Calculated properties

* Mn<sub>2</sub>FeGe (No. 123): GGA-PBEsol energy of formation -0.13 eV/atom
* Y<sub>6</sub>In<sub>3</sub>O<sub>2</sub> (No. 139): rMS-RPBEl energy of formation -1.32 eV/atom
* FeCu<sub>3</sub>Ni<sub>3</sub> (No. 107): HSE (remark: doubtful: it relaxed to a cell whose proportions differ from the given one's by over 8%) energy of formation 0.02 eV/atom
* MgZnAl<sub>4</sub>Se<sub>8</sub> (No. 160): MACE-MPA-0 (machine-learned potential) energy of formation -0.82 eV/atom